Calculated properties

a Ge vacancy near the SiO<sub>2</sub>/Si<sub>0.5</sub>Ge<sub>0.5</sub>(001) interface (Si<sub>0.5</sub>Ge<sub>0.5</sub> strained to Si) (9.0 Å inside the Si<sub>0.5</sub>Ge<sub>0.5</sub> at interface 2, a site bonded to 2 Ge and 2 Si, Fermi level at Si<sub>0.5</sub>Ge<sub>0.5</sub> VBM, with Ge as reservoir) was studied in DFT-r2SCAN (remark: one site in one model; the defect moves or rebonds away from this site; not checked against measurements), where its formation energy (charge -3) equals 4.27 eV.
Within DFT-r2SCAN, a Zn atom (bonded to 5 O; 2.69 Å from the defect) at interstitial H (charge -1; as H on metal; nearest metals Zn at 1.6 Å, In at 1.9 Å, Zn at 2.7 Å, Zn at 3.0 Å and Zn at 3.1 Å) in amorphous ternary oxide containing indium and zinc in a mole ratio of 1 to 3 (remark: not checked against measurements; a learned potential made the glass; usually not the lowest form at this charge; without the cell's charged background, about 0.2 eV higher per unit of positive charge; with the core hole its sign may differ) is found to have an initial-state Zn 1s binding-energy shift (relative to its element's mean in the defect-free film) of -0.23 eV and an initial-state Zn 1s binding-energy shift (relative to the same atom without the defect) of -0.27 eV.
Within PBEsol ΔSCF on r²SCAN+rVV10 geometries, a surface Hf atom (bonded to 6 O, and to N of the adsorbate; 1.5 Å below the adsorbate-free surface's top heavy atom; one of 2 alike) beside intact adsorbed Sn(NMe2)4 on hydroxylated monoclinic HfO2(-111), with 2.3 terminal OH and 2.3 bridging OH per nm² (coverage 0.76 per nm²) (remark: its lab check passed, but had no case like this; at best metastable, as a reacted form is lower; less sure for a transition metal in a compound) is found to have a core-level Hf 4f7/2 binding-energy shift (relative to the substrate's own line) of -0.04 eV.
Within RPBE//r²SCAN+rVV10, the reaction SiCl3* → SiCl2* + Cl* (further dissociation; following Si2Cl6 → SiCl3* + SiCl3*; the grafted Si is bonded to one Si of the surface; SiCl3 = trichlorosilyl) on bare Si(100), with buckled dimers (p(2×2)) (1.18 nm² cell) (remark: not checked against measurements; the path was followed in a higher electronic state) is found to have an activation barrier of 0.73 eV and a reverse barrier of 1.10 eV.
Within r²SCAN ΔSCF on r²SCAN+rVV10 geometries, a surface P atom (bonded to 2 In, and to O of the adsorbate; 1.3 Å above the adsorbate-free surface's top heavy atom) beside intact adsorbed O2 on pristine InP(110) (at a coverage of 0.68/nm²) (remark: its lab check passed, but had no case like this; a bond of the surface opens) is found to have a core-level P 2p3/2 binding energy (from the vacuum level of the adsorbate-free surface, calibrated to one measured line) of 134.35 eV, a core-level P 2p3/2 binding-energy shift (relative to the substrate's own line) of 1.03 eV, an initial-state part of the P 2p3/2 shift (relative to the substrate's own line) of 0.64 eV and a final-state (screening) part of the P 2p3/2 shift (relative to the substrate's own line) of 0.39 eV.
gaseous [GaF3]2 (name: gallium trifluoride dimer) was studied in binary-encounter-Bethe (BEB) theory on G0W0 levels//ωB97X-D3(BJ) (remark: not checked against measurements), where its electron energy at the peak of the ionization cross section equals 126 eV.
The reaction Si-O + NH3 → Si-NH2 + H-O of one molecule with one Si-O bond in amorphous phase of Zn<sub>2</sub>SiO<sub>4</sub> (for the bond that gave the lowest TS in the search) was studied in rev-vdW-DF2 on r²SCAN+rVV10 geometries (remark: barely checked against measurements; a learned potential made the glass; probably about 0.2 eV too low, to judge by coupled cluster on molecules; the search is unsure in glasses with a metal; includes the molecule's move from another atom, where it may react more easily), where its activation barrier (from the molecule's lowest state beside the bond) equals 1.06 eV.
Within DFT-HSE06, a Bi-for-Mg substitution (Bi<sub>Mg</sub>) in orthorhombic Mg1 O2 Zn1 in Pmc2<sub>1</sub> (ordered alloy) (remark: a further charge may be stable) is found to have a highest stable charge of 1 e and a lowest stable charge of 0.00 e.
Within ωB97X-D3(BJ), the vapor-phase conversion of SiH<sub>2</sub>I<sub>2</sub> and Al(C<sub>2</sub>H<sub>5</sub>)<sub>3</sub> into SiH<sub>2</sub>ICH<sub>2</sub>CH<sub>3</sub> and Al(C<sub>2</sub>H<sub>5</sub>)<sub>2</sub>I by exchange of ligands is found to have a Si-I distance (reacting bond in the first reactant) of 2.41 Å, a Si-I Mayer bond order (reacting bond in the first reactant) of 1.18, a Hirshfeld charge on the Si in the first reactant of 0.24 e, a Al-C distance (reacting bond in the second reactant) of 1.96 Å, a Al-C Mayer bond order (reacting bond in the second reactant) of 1.03 and a Hirshfeld charge on the Al in the second reactant of 0.57 e.
Within HSE06 at r²SCAN's lattice, a Be–F defect pair (Be<sub>Ga</sub>–F<sub>i</sub>) in wurtzite gallium(III) nitride (charge state 0, C1 symmetry) is found to have a bond length F-N (at the defect) of 1.478 Å and a bond length Be-F (at the defect) of 1.624 Å.
Within RPBE on r²SCAN geometries, In solute in tetragonal dititanium nitride (Ti<sub>2</sub>N) in P4<sub>2</sub>/mnm (Δμ<sub>i</sub> ≤ 0 and vacancy E<sub>f</sub> ≥ 0 as the only bounds on the rich limits, no limits from other compounds) (remark: not checked against measurements; a lower, disordered structure isn't counted; this route is in doubt) is found to have an equilibrium activation energy of diffusion as an interstitial, from its most stable site (Ti-rich) of 3.07 eV and an equilibrium activation energy of diffusion as an interstitial, from its most stable site (N-rich) of 4.85 eV.
Within PBEsol on HSE06 geometries, an N dangling bond (backed by two Si) (charge 0; spin moment 1 μB; 3.4 Å into the amorphous Si3N4 from the interface at the N face (000-1) of Al0.25Ga0.75N; nearest its centre are N at 0.0 Å, Si at 1.7 Å and Si at 1.8 Å) in a stack of Si<sub>3</sub>N<sub>4</sub>/Al<sub>0.25</sub>Ga<sub>0.75</sub>N stack with interfaces on the polar Al<sub>0.25</sub>Ga<sub>0.75</sub>N faces (remark: atoms' shifts narrowly missed their lab check; one small model of the interface) is found to have an initial-state N 1s binding-energy shift caused by the defect (one atom 2.8 Å from the defect's centre, the lower in value of 2 sorts there) of -0.12 eV, an initial-state N 1s binding-energy shift caused by the defect (one atom 2.8 Å from the defect's centre, the higher in value of 2 sorts there) of 0.07 eV, an initial-state Si 2p binding-energy shift caused by the defect (one atom 3.0 Å from the defect's centre) of -0.09 eV, an initial-state N 1s binding-energy shift caused by the defect (one atom 3.0 Å from the defect's centre) of -0.11 eV, an initial-state Si 2p binding-energy shift caused by the defect (one atom 3.1 Å from the defect's centre) of 0.01 eV and an initial-state N 1s binding-energy shift caused by the defect (one atom 3.2 Å from the defect's centre) of -0.07 eV.
Within DFT-r2SCAN, an Al–Mo defect pair (Al<sub>In</sub>–Mo<sub>In</sub>) in bixbyite indium(III) oxide in Ia-3 (lowest-energy configuration for each charge state) (remark: the supercell may bias an open shell's anisotropy; not checked against measurements) is found to have a lowest principal value of the elastic dipole (positive if it expands the crystal) (charge +1, Fermi level at the valence band top) of -18.0 eV, a middle principal value of the elastic dipole (positive if it expands the crystal) (charge +1, Fermi level at the valence band top) of -15.7 eV and a highest principal value of the elastic dipole (positive if it expands the crystal) (charge +1, Fermi level at the valence band top) of -14.7 eV.
the reaction SiHCl3* → SiHCl2* + Cl* on Si-terminated tetragonal MoSi2(112) precovered with 8.1 Cl per nm² (1.24 nm² cell) was studied in harmonic transition-state theory on optB88-vdW//rev-vdW-DF2 (remark: the same calculation in rev-vdW-DF2 missed its lab check on clean surfaces' barriers; the surface itself rearranges; the layer has a lower arrangement that the search missed; the layer rearranges into a higher form than its reference, and a lower one may exist; may include a further rebuilding of the surface), where its log10 of the forward rate constant in s⁻¹ (200 °C) equals -17.6, its log10 of the forward rate constant in s⁻¹ (300 °C) equals -12.4 and its log10 of the forward rate constant in s⁻¹ (400 °C) equals -8.8.
Within HSE06-D3(BJ)//r²SCAN+rVV10, the reaction AsH2C(CH3)3(g) + CH3* → AsHC(CH3)3* + CH4(g) (exchange with a surface group; the molecule's H atom bonds to the surface group's C atom, and the rest of the molecule stays on the surface) at a surface Al atom on otherwise bare AlAs(110) (H on an adjacent As, 1.36 nm² surface cell) (remark: not checked against measurements) is found to have an activation barrier (from the adsorbed state) of 1.17 eV, a transition-state energy (relative to the separated reactants) of -0.39 eV and a reverse barrier (from the adsorbed products) of 0.84 eV.
An O atom (in a molecule with no bond to the surface; bonded to C; accepting an H bond from N) of intact adsorbed EtCOOH on β-Si3N4(0001) with 6.0 NH2 and 6.0 NH per nm² (coverage 0.67 per nm²) was studied in PBEsol ΔSCF on r²SCAN+rVV10 geometries (remark: its lab check passed, but had no case like this), where its core-level O 1s binding energy (from the vacuum level of the adsorbate-free surface, calibrated to one measured line) equals 535.72 eV.
Mo at the Ir(111)‖3C-SiC(111) coincidence interface, SiC being Si-terminated (one solute atom per 0.77 nm², with SiC strained 1.9% and 1.9% to fit a 4:3 surface-cell match at 30° rotation) was studied in DFT-PBEsol (remark: the same calculation in r2SCAN missed its lab check; an idealized interface, with no sites tried inside the SiC; the conductor would break within itself first), where its Rice-Wang change in the work of separation per solute atom (negative if embrittling) (solute on the Ir fracture surface) equals -0.25 eV.
An O atom (neighbours Ga at 1.86 Å (which has 4 O), In at 2.23 Å (5 O), In at 2.26 Å (6 O), In at 2.59 Å (6 O); 2.4 Å from the defect) at an O vacancy (charge +2; the missing O was bonded to 3 In and 1 Ga; nearest metals In at 1.9 Å, In at 2.2 Å, Ga at 2.4 Å, In at 2.6 Å and In at 3.3 Å) in amorphous ternary oxide containing indium and gallium in a mole ratio of 3 to 1 (1 eV smearing, energy calibration from the experimental ZnO peak position) was studied in r²SCAN with half a core hole (remark: not checked against measurements; a learned potential made the glass), where its peak cross-section of the O K-edge absorption (1st of 3 peaks) equals 1.46 Mb, its peak cross-section of the O K-edge absorption (2nd of 3 peaks) equals 0.92 Mb and its peak cross-section of the O K-edge absorption (3rd of 3 peaks) equals 0.45 Mb.
Within HSE06 on r²SCAN geometries, a Ga atom (bonded to 4 O; 2.73 Å from the defect) at interstitial H (charge -1; as a hydroxyl; nearest metals Ga at 2.4 Å, Ga at 2.5 Å, Ga at 2.7 Å, Ga at 2.7 Å and Ga at 2.8 Å) in amorphous Ga2O3 (remark: such values missed their lab check; a learned potential made the glass; metals trap two of the electrons) is found to have a quadrupole coupling C_Q of ⁷¹Ga of 25.2 MHz.
A Zn atom (bonded to 5 O at 2.00 to 2.23 Å) in amorphous In-Zn oxide (In:Zn = 1:2) (defect-free, quenched sample 4) was studied in HSE06 on r²SCAN geometries (remark: such values missed their lab check; a learned potential made the glass), where its quadrupole coupling C_Q of ⁶⁷Zn equals 11.4 MHz.
The etch step (*Ge)(*Si)(*SiH)GeH + HF(g) → (*Si)(*SiH)GeHF + *GeH (HF breaking the Ge-Ge back bond) on (2×1)-reconstructed Si<sub>0.5</sub>Ge<sub>0.5</sub>(100) surface with each dimer atom terminated by one hydrogen atom (Ge site, starting neighbours H 1.54 Å, Si 2.40 Å, Si 2.46 Å, Ge 2.44 Å, the 2.44 Å bond breaks, 1.22 nm² surface cell) was studied in r²SCAN+rVV10 (remark: one random arrangement of the alloy), where its length of the new Ge-F bond in the product equals 1.77 Å and its length of the new Ge-H bond in the product equals 1.53 Å.
the reaction Ti(N(CH3)2)3(Cp)* → Ti(N(CH3)2)3* + (Cp)* on Si-terminated C54-TiSi2(111) precovered with 4.4 I per nm² (periodic surface cell of 1.82 square nanometres) was studied in harmonic transition-state theory on r²SCAN+rVV10//rev-vdW-DF2 (remark: the same calculation in rev-vdW-DF2 missed its lab check on clean surfaces' barriers; the layer rearranges into a higher form than its reference, and a lower one may exist; only an estimate, as no saddle converged; may be too fast, as any rise to the separated fragments isn't counted), where its log10 of the forward rate constant in s⁻¹ (200 °C) equals -6.5, its log10 of the forward rate constant in s⁻¹ (300 °C) equals -3.5, its log10 of the forward rate constant in s⁻¹ (400 °C) equals -1.3 and its log10 of the reaction probability per collision from the gas (300 °C, if the layer doesn't block it) equals -16.8.
The etch step (*O)3SiBr + HF(g) → (*O)3SiF + HBr(g) (HF replacing Br) on α-cristobalite SiO2(101) with 4.9 single silanols per nm² (1.63 nm² cell) was studied in transition-state theory on HSE06-D3(BJ)//r²SCAN+rVV10 (remark: r2SCAN+rVV10 missed its lab check on barriers), where its log10 of the rate constant of crossing the barrier in s⁻¹ (from the adsorbed state, 25 °C) equals -15.9, its log10 of the rate constant of crossing the barrier in s⁻¹ (from the adsorbed state, 250 °C) equals -3.8 and its log10 of the rate constant of crossing the barrier in s⁻¹ (from the adsorbed state, 600 °C) equals 2.7.
The reaction Ca-O + H2 → Ca-H + H-O of one molecule with one Ca-O bond in amorphous phase of CaMgSi<sub>2</sub>O<sub>6</sub> (at one 2.45 Å bond picked for a low product, with the attacked Ca bonded to 5 O, and the leaving O to 1 Si, 1 Mg and 1 Ca at angles of 98° and 137° to the bond) was studied in r²SCAN+rVV10 (remark: not checked against measurements; a learned potential made the glass; other bonds change too; the search is unsure in glasses with a metal), where its energy of the molecule beside the bond before it reacts (relative to the free gas and the empty glass) equals 0.18 eV.